{"compound": "amorphous In-Ga-Zn-O (In:Ga:Zn = 2:3:1)", "system": "Zn atom (bonded to 4 O at 1.91 to 2.07 Å), defect-free quenched configuration #1", "method": "LAK on r2SCAN geometries", "remark": "such values missed their lab check; a learned potential made the glass", "⁶⁷Zn quadrupole coupling C_Q (eQV_zz/h) [MHz]": -26.5}
{"compound": "InGaZnO4 (amorphous)", "system": "Zn atom (bonded to 4 O; 3.60 Å from the defect) at an O vacancy holding one H (charge -1; as H on metal; the missing O was bonded to 2 Ga and 1 Zn; nearest metals Zn at 1.6 Å, Ga at 1.8 Å, Ga at 1.9 Å, Zn at 3.2 Å and In at 3.3 Å)", "method": "HSE06 on r2SCAN geometries", "remark": "such values missed their lab check; a learned potential made the glass; it may ionize in a larger cell; metals trap two of the electrons, and in HSE06 such forms are almost never as stable as charge +1", "⁶⁷Zn quadrupole coupling C_Q (eQV_zz/h) [MHz]": 26.8}
{"compound": "amorphous In-Zn mixed oxide with a molar In-to-Zn ratio of 2:1", "system": "Zn atom (bonded to 4 O at 1.93 to 2.01 Å), defect-free quenched configuration #1", "method": "LAK on r2SCAN geometries", "remark": "such values missed their lab check; a learned potential made the glass; the sign means little, as η is near 1", "⁶⁷Zn quadrupole coupling C_Q (eQV_zz/h) [MHz]": -18.3}
{"compound": "amorphous In-Zn mixed oxide with a molar In-to-Zn ratio of 1:5", "system": "Zn atom (bonded to 3 O; 2.37 Å from the defect) at interstitial H (charge +1; as a hydroxyl; nearest metals Zn at 2.4 Å, Zn at 2.4 Å, Zn at 2.4 Å, Zn at 2.5 Å and Zn at 2.5 Å)", "method": "HSE06 on r2SCAN geometries", "remark": "such values missed their lab check; a learned potential made the glass", "⁶⁷Zn quadrupole coupling C_Q (eQV_zz/h) [MHz]": 49.7}
{"compound": "amorphous In-Ga-Zn-O (In:Ga:Zn = 1:1:4)", "system": "Zn atom (bonded to 4 O at 1.90 to 2.08 Å), defect-free quenched configuration #3", "method": "HSE06 on r2SCAN geometries", "remark": "such values missed their lab check; a learned potential made the glass", "⁶⁷Zn quadrupole coupling C_Q (eQV_zz/h) [MHz]": 21.3}
{"compound": "amorphous In-Ga-Zn-O (In:Ga:Zn = 1:1:2)", "system": "Zn atom (bonded to 4 O at 1.96 to 2.15 Å), defect-free quenched configuration #2", "method": "r2SCAN with semicore states", "remark": "such values missed their lab check; a learned potential made the glass", "⁶⁷Zn quadrupole coupling C_Q (eQV_zz/h) [MHz]": 19.6}
{"compound": "amorphous Ga-Zn oxide (Ga:Zn = 1:5)", "system": "Zn atom (bonded to 4 O; 3.80 Å from the defect) at interstitial H (charge -1; as a hydroxyl; nearest metals Zn at 2.4 Å, Zn at 2.4 Å, Zn at 2.4 Å, Ga at 2.9 Å and Zn at 2.9 Å)", "method": "LAK on r2SCAN geometries", "remark": "such values missed their lab check; a learned potential made the glass; metals trap two of the electrons, and in HSE06 such forms are almost never as stable as charge +1", "⁶⁷Zn quadrupole coupling C_Q (eQV_zz/h) [MHz]": 19.6}
{"compound": "amorphous Ga-Zn mixed oxide with a molar Ga-to-Zn ratio of 1:1", "system": "Zn atom (bonded to 4 O; to 5 O without the defect; 2.61 Å from the defect) at interstitial H (charge +1; as a hydroxyl; nearest metals Ga at 2.4 Å, Ga at 2.6 Å, Zn at 2.6 Å, Zn at 2.6 Å and Zn at 2.6 Å)", "method": "r²SCAN", "remark": "such values missed their lab check; a learned potential made the glass; includes a lasting rearrangement of the glass", "⁶⁷Zn quadrupole coupling C_Q (eQV_zz/h) [MHz]": 32.4, "quadrupolar asymmetry parameter η_Q": 0.67}